Simulation summary

ZrRuZn (P-62m) by HSE06 -> density of states within about 0.2 eV of the Fermi energy 0.592 states/eV per atom
Ti2PtAl3 (R-3m) by vdW-DF-cx -> density of states within about 0.2 eV of the Fermi energy 0.964 states/eV per atom
La4Sc (R-3m), at 1 GPa by HSE06 -> density of states within about 0.2 eV of the Fermi energy 1.117 states/eV per atom
Mg2Pd3Sb (P-3m1) by PBEsol+SOC -> density of states within about 0.2 eV of the Fermi energy 0.375 states/eV per atom
HfTi2 (P-62m) by PBEsol -> density of states within about 0.2 eV of the Fermi energy 0.928 states/eV per atom
BaNiSn3 (I4mm), -1% (001) biaxial strain by vdW-DF-cx -> density of states within about 0.2 eV of the Fermi energy 0.347 states/eV per atom, strain energy 1.898 meV per atom, avg. in-plane stress (+ = tension) -1.278 GPa
Sr3ZnGa3Si2 (P-62m) by r2SCAN -> density of states within about 0.2 eV of the Fermi energy 0.279 states/eV per atom
Pt5Pd (Cmmm), +3% shear strain between [001] and [100] by r2SCAN+D3(BJ) -> density of states within about 0.2 eV of the Fermi energy 1.649 states/eV per atom, strain energy 3.052 meV per atom, tangential stress 2.290 GPa
Sn3SSe2Te3 (P3m1) by rev-vdW-DF2 -> density of states within about 0.2 eV of the Fermi energy 0.518 states/eV per atom
WTaRh6 (P-6m2) by r2SCAN -> density of states within about 0.2 eV of the Fermi energy 0.624 states/eV per atom
NbNi5 (F-43m), at a pressure of 6 GPa by PBEsol -> density of states within about 0.2 eV of the Fermi energy 0.742 states/eV per atom
Ga2SbN2As (P3m1), lattice parameters set to Ga2AlN2As values by r2SCAN+D3(BJ) -> density of states within about 0.2 eV of the Fermi energy 0.321 states/eV per atom
ScIr2In (Fm-3m) by TM -> density of states within about 0.2 eV of the Fermi energy 0.173 states/eV per atom, mean Fermi velocity ⟨v_F⟩ 4.432 10⁵ m/s
Pt (Fm-3m), +2.25% biaxial strain in the (111) plane, other dimensions held by HSE06 -> density of states within about 0.2 eV of the Fermi energy 1.415 states/eV per atom, mean Fermi velocity ⟨v_F⟩ 4.979 10⁵ m/s
SrAlZn2Ga (Imm2) by HISS -> density of states within about 0.2 eV of the Fermi energy 0.288 states/eV per atom
Pt3Se4Te2 (P3m1), uniaxial [11-20] strain of +1.6% by r2SCAN+rVV10 -> density of states within about 0.2 eV of the Fermi energy 0.299 states/eV per atom
Sn4GeSi3 (R3m) by BEEF-vdW (remark: doubtful) -> density of states within about 0.2 eV of the Fermi energy 0.184 states/eV per atom
Ga4PSb3 (R3m), lattice parameters set to Ga4PAs3 values by r2SCAN -> density of states within about 0.2 eV of the Fermi energy 0.023 states/eV per atom
CoPt4Ni (P4/mmm) by r2SCAN -> density of states within about 0.2 eV of the Fermi energy 0.781 states/eV per atom, spin polarization around the Fermi energy -53.44 %, Voigt–Reuss–Hill shear modulus 100.8 GPa, Young's modulus (Voigt–Reuss–Hill average) 265.9 GPa, single-crystal elastic constant C11 446.6 GPa, single-crystal elastic constant C12 126.7 GPa
La2YSc (Pmmm) by r2SCAN+SOC -> density of states within about 0.2 eV of the Fermi energy 1.080 states/eV per atom, mean Fermi velocity ⟨v_F⟩ 3.290 10⁵ m/s
Mg2CuSn (P4/mmm) by r2SCAN+SOC (remark: doubtful) -> density of states within about 0.2 eV of the Fermi energy 0.310 states/eV per atom, mean Fermi velocity ⟨v_F⟩ 10.52 10⁵ m/s
Ba2TiTaO6 (Fm-3m) by mBEEF -> density of states within about 0.2 eV of the Fermi energy 0.239 states/eV per atom
TiMoS3Se (P3m1), uniaxial [11-20] strain of +2.25% by rVV10 -> density of states within about 0.2 eV of the Fermi energy 0.434 states/eV per atom, strain energy 4.245 meV per atom, uniaxial stress σ (positive in tension) 2.980 GPa
Ta2Ti3Ni (R-3m) by rSCAN -> density of states within about 0.2 eV of the Fermi energy 0.935 states/eV per atom